Calculated properties

Task: estimate the linear response in r2SCAN result for CaBeSi [P-6m2].
Answer: electron-phonon coupling constant λ (r2SCAN) 0.39

Q: What does hybrid DFT (HSE06) give for CrOsAs4 [P2/m]?
A: The calculated smallest valence-to-conduction band separation at the same k-point is 0.57 eV.

Task: estimate the a fit to the RPA's screening (on r2SCAN's bands) result for B1 CsF.
Answer: range-separation parameter of the model dielectric function 1.33 Å⁻¹

Task: estimate the r2SCAN+rVV10 result for TiBe₂N₂ [P3̄m1].
Answer: V/N 7.6 Å³ per atom

Task: estimate the DFT (r2SCAN) result for CsTlI₂O₆ [R3m].
Answer: magnetic moment 0.00 μ_B/atom

Q: What does r2SCAN+D4 give for HgCdAsBr [Pmma]?
A: The smallest energy separation to the next band among states near the valence band maximum is 0.00 eV, the minimum eigenvalue of the hole effective-mass tensor is 0.19 m_0, the maximum eigenvalue of the hole effective-mass tensor is 9.37 m_0, the VB1–VB2 splitting at the VBM is 0.17 eV, the mean effective mass m* of the heavier charge carrier is 0.52 m_0 and the contrast in directionality between electrons and holes is 6.5.

Task: estimate the DFT (r2SCAN) result for Os₇Mo₂C [P6̄m2].
Answer: theoretical density 18.95 g/cm^3, energy relative to competing phases 82 meV atom⁻¹, cohesive energy Ec 7.55 eV/atom and density of states at the Fermi energy 0.56 per eV per atom

Task: estimate the r2SCAN+rVV10 result for BeP₂O₆ [Cc] (remark: without LO-TO splitting).
Answer: highest Γ-point phonon frequency 1357 1/cm

Q: What does r2SCAN+rVV10 give for tolovkite (IrSbS)?
A: The electron effective mass for density of states calculations is 6.58 m_0, the lightest principal electron mass is 1.60 m_0, the m*e along the heaviest axis is 1.60 m_0, the CB to CB+1 separation ΔE at the CBM k-point is 0.30 eV, the valence-band DOS effective mass is 2.81 m_0 and the minimum eigenvalue of the hole effective-mass tensor is 0.54 m_0.

Task: estimate the a fit to the RPA's screening (on r2SCAN's bands) result for SnTl₂Cl₆ [Fm3̄m].
Answer: range-separation parameter of the model dielectric function 1.26 Å⁻¹

Task: estimate the r2SCAN+rVV10 result for Ir₃Lu₅ [P6₃/mcm].
Answer: maximum directional plasma frequency ωp,max 2.49 eV and ħω_p,max − ħω_p,min 0.05 eV

Task: estimate the DFT (r2SCAN) result for Ni₆LiSi₄ [P6̄m2].
Answer: calculated band-gap energy 0.00 eV

Q: What does r2SCAN+D4 give for ZnTiH2Se4 [P-1]?
A: The E_form is -0.60 eV/atom.

Q: What does hybrid DFT (HSE06) give for Ga₂O₃ [P3̄m1]?
A: The E_form is -1.78 eV/atom.
Experiment gives Ga2O3 (monoclinic, C2/m) a formation enthalpy of -2.2576 eV/atom (298 K).

Q: What does r2SCAN+rVV10 give for Cu₂Ba₂I [P6̄m2]?
A: The magnetic moment is 0.00 μ_B/atom.

Task: estimate the DFT (r2SCAN) result for Li₅N₂H [Imm2].
Answer: V/N 10.8 Å³ per atom